formula	space group	theory	result
KAgNi2F6	P4/mmm	r2SCAN+U	Neel temperature 207 K; mean field temperature 291 K; Curie Weiss temperature -309 K; magnon bandwidth 75 meV; fastest magnon speed 26 km/s
LiCrF4	I4_1md	r2SCAN+U	site moments (Cr) 2.37 μB
Ca2AlMoO5	Cc	r2SCAN+U	hole mass (along c) 3.1 m_e; hole mass (along b) 4.1 m_e
C2H8AsNO6	P2_1/c	r2SCAN+rVV10	mean electron mass 0.88 electron masses